Simulation summary

When W4IrCuAl10 (space group P4/mmm) is calculated with MS-PBEl, the density of states within about 0.4 eV of the Fermi level is 0.372 states/eV per atom.
We ran DFT-HSE06 on a Pb substitutional on In (4-fold site) in SrPt2In2 (space group P-1) (1/12 substitution) and found that its density of states within about 0.4 eV of the Fermi level is 0.391 states/eV per atom.
When a neutral La-on-Ru antisite (next to 3 In and 6 La) in LaRuIn (space group P31m) (27-atom cell) is calculated with DFT-HSE06, the density of states within about 0.4 eV of the Fermi level is 0.560 states/eV per atom.
We ran DFT-HSE06 on HfTl2Ga (space group Fmmm) and found that its density of states within about 0.4 eV of the Fermi level is 0.304 states/eV per atom.
When a Sb substitutional on Ge in Mn2Ni3Ge (space group R-3m) (1/4 substitution) is calculated with DFT-r2SCAN, the density of states within about 0.4 eV of the Fermi level is 0.511 states/eV per atom, the spin polarisation near the Fermi level is -19.56 %, the net spin moment of the cell is 36.54 μB and the largest spin moment on one atom is 4.058 μB.
We ran r2SCAN+SOC on a neutral Cu vacancy in CuGe (space group P63/mmc) (32-atom cell) and found that its density of states within about 0.4 eV of the Fermi level is 0.312 states/eV per atom.
When a neutral missing Cu atom in BaPd2Cu3 (space group P6/mmm) (calculated in a cell of 36 atoms) is calculated with DFT-r2SCAN, the density of states within about 0.4 eV of the Fermi level is 0.294 states/eV per atom.
When a Sn substitutional on Pb in Pb2FeNbO6 (space group I4/mmm) (1/6 substitution) is calculated with BEEF-vdW (remark: not the ground state), the density of states within about 0.4 eV of the Fermi level is 0.138 states/eV per atom, the spin polarisation near the Fermi level is 3.87 %, the net spin moment of the cell is 14.95 μB and the largest spin moment on one atom is 3.995 μB.
When a neutral missing Ba atom (site 1 of 3) in Ba5Sr4Ca4 (space group P-1) (calculated in a cell of 26 atoms) is calculated with DFT-r2SCAN, the density of states within about 0.4 eV of the Fermi level is 1.428 states/eV per atom.
We ran DFT-r2SCAN on a neutral Ir antisite on the Mg site (site 1 of 3) in CaMg4Ir (space group Pmma) (calculated in a cell of 24 atoms) and found that its density of states within about 0.4 eV of the Fermi level is 0.509 states/eV per atom.
We ran DFT-HSE06 on Pt7Cu4 (space group P-1) and found that its density of states within about 0.4 eV of the Fermi level is 0.581 states/eV per atom.
We ran DFT-HSE06 on HfCr3 (space group C2/m) and found that its density of states within about 0.4 eV of the Fermi level is 0.482 states/eV per atom.